Computed values

We ran r2SCAN on Al3Ga2P5 [R3m] and found that its a-axis length is 3.864 Å and its cell length c is 47.30 Å.
As measured, GeS2 (phase not stated) has a formation enthalpy of -125.4 kJ/mol (298 K). When GeS2 [Fdd2] is calculated with HSE06 (remark: doubtful: it relaxed to a cell whose proportions differ from the given one's by over 8%), the formation energy from the elements is -0.41 eV per atom.
We ran r2SCAN+SOC on a (11-20)-oriented BiSbSnZn surface [R3m] (film thickness 4.5 Å) and found that its E_vac − E_CBM is 4.17 eV.
When Si replacing Mo (Si_{Mo}) in MoO3-II [P2_1/m] (site fraction 1/8) is calculated with optB86b-vdW, the total spin magnetic moment of the cell is 2 Bohr magnetons and the maximum local spin moment is 0.960 Bohr magnetons.